DFT results

Crystal & Case & Method & Remark & Stable charge with the Fermi level at the VBM of amorphous Hf0.5Zr0.5O2 [e] & Stable charge with the Fermi level at the CBM of amorphous Hf0.5Zr0.5O2 [e] \\
\hline
near-interface oxygen vacancy in a-Hf$_{0.5}$Zr$_{0.5}$O$_{2}$/a-SiO$_{2}$ & 2.7 Å from interface 1 in a-Hf$_{0.5}$Zr$_{0.5}$O$_{2}$, coordinated by 2 Hf and 1 Zr & HISS & one site in one model; shallow levels aren't counted; includes a wider rearrangement of the stack; a lower structure may be missing & 2 & 0.00 \\